HSE06 gives the Cl dopant at the O site of amorphous Ga-Zn-O with cation ratio Ga:Zn = 5:1 (remark: a learned potential made the glass; not checked against measurements) a site-to-site standard deviation of the oxygen vacancy filling energy (from ½Cl₂, charge 0 → +1, E_F at the conduction band minimum) of 0.67 eV.

HSE06 (relaxed in HSE06) gives one Cl atom replacing one O atom in a-InGaZnO₄ at a reduced density of 5.24 g/cm³ (remark: a learned potential made the glass; not checked against measurements) a site-to-site standard deviation of the oxygen vacancy filling energy (from ½Cl₂, charge +2 → +1, E_F at the conduction band minimum) of 0.44 eV.

HISS gives the Cl dopant at the O site of amorphous In-Ga-O with cation ratio In:Ga = 3:1 (remark: a learned potential made the glass; not checked against measurements) a site-to-site standard deviation of the oxygen vacancy filling energy (from ½Cl₂, charge +2 → +1, E_F at the conduction band minimum) of 0.66 eV.